DFT results

Within PET-OMat-S (machine-learned potential), a neutral arsenic-site vacancy (next to 4 In) in ordered In0.5Ga0.5As (R3m, rhombohedral) (32-atom supercell, referenced to the pure elements) is found to have a formation enthalpy of 1.96 eV.
A neutral Rb vacancy in RbTl2Bi (I4/mmm) (under -0.8% of biaxial strain in the (001) plane, 32-atom cell, from the pure elements) was studied in PBEsol, where its formation enthalpy equals 1.01 eV.
Within PBEsol, a neutral hafnium interstitial in ordered Zr0.5Hf0.5O2 (P-4m2, tetragonal) (24-atom supercell, referenced to the pure elements) (remark: doubtful) is found to have a formation enthalpy of 3.57 eV.
Within BLYP, neutral carbon in an interstitial position in MoSi6W2 (Fmmm, orthorhombic) (27-atom supercell, referenced to the pure elements) (remark: doubtful: it includes the strain energy of another functional's geometry) is found to have a formation enthalpy of 4.52 eV.
A neutral rhenium-site vacancy in AsNa2PRe2 (P4mm, tetragonal) (biaxially strained by +3% in the (001) plane, supercell of 24 atoms, pure-element chemical potentials) was studied in optB88-vdW (remark: doubtful: it includes the strain energy of another functional's geometry), where its formation enthalpy equals -0.52 eV.
Neutral copper on the lithium site in CuGa2LiS4 (I-42m, tetragonal) (32-atom supercell, referenced to the pure elements) was studied in PET-OMat-S (machine-learned potential), where its formation enthalpy equals 1.79 eV.
Neutral indium on the scandium site (site 1 of 2) in AlInO6Sc2 (R3, rhombohedral) (40-atom supercell, referenced to the pure elements) was studied in PBEsol, where its formation enthalpy equals 4.99 eV.
A neutral selenium-site vacancy in 2H-Se2Ta (Ta-rich limit, 24-atom supercell) was studied in r2SCAN (remark: doubtful: it includes the strain energy of another functional's geometry), where its formation enthalpy equals 0.85 eV.
A neutral In vacancy (site 1 of 2) in In2GaAlN4 (P3m1) (32-atom cell, from the pure elements) was studied in PET-OMat-S+D3(BJ) (machine-learned potential), where its formation enthalpy equals 6.15 eV.
Within PBEsol, a neutral Hf vacancy in HfB2 (P-3m1) (54-atom cell, B-rich) is found to have a formation enthalpy of 2.41 eV.
Within PBE, a neutral O interstitial in CaZrO3 (P3m1) (under +2% of biaxial strain in the (0001) plane (on the ordered crystal's own axes), 30-atom cell, from the pure elements) (remark: doubtful: it includes the strain energy of another functional's geometry) is found to have a formation enthalpy of 0.88 eV.
Within LDA, a neutral O interstitial in SnSi2Ge3 (P3m1) (24-atom cell, from the pure elements) (remark: doubtful: it includes the strain energy of another functional's geometry) is found to have a formation enthalpy of -2.73 eV.